Computed values

crystal & symmetry & system & functional & result \\
\hline
beta-FeB & - & - & PBEsol & longest B bond length in the first coordination shell 1.791 Å \\
In$_2$PBr & #187 & - & LDA & calculated lowest direct band-gap energy E$_{dir}$ 0.479 eV \\
HfZrCN & #1 & - & MACE-MPA-0 (machine-learned potential) & energy relative to the Pmm2 ordering -3.228 meV atom⁻¹ \\
BaGeF$_6$ & #166 & +2.4% (0001) biaxial strain & MACE-MPA-0 (machine-learned potential) & E$_{strain}$ 4.578 meV atom⁻¹; average in-plane stress (σ$_{xx}$ + σ$_{yy}$)/2 (tensile > 0) 1.915 GPa \\
cubic BaZrO$_3$ & #221 & P = 12 GPa & rigid-ion Morse (force field) & lowest zone-center optical phonon frequency (negative if imaginary) 149.0 cm-1 \\
Cu$_2$OSe & #115 & shear strain of +6.75% between the [100] and [001] directions & PBE+D3(BJ) & DOS within ~0.2 eV of E$_F$ 0.442 states/eV per atom; average Fermi velocity 4.518 10⁵ m/s \\
HfTe5 & Cmcm & -2% biaxial strain in the (010) plane & SevenNet-0+D3(BJ) (machine-learned potential) & E$_{strain}$ 6.025 meV atom⁻¹; average in-plane stress (σ$_{xx}$ + σ$_{yy}$)/2 (tensile > 0) -1.604 GPa \\
Ru2CoSn & Fm-3m & - & rev-vdW-DF2 & bulk modulus 199 GPa \\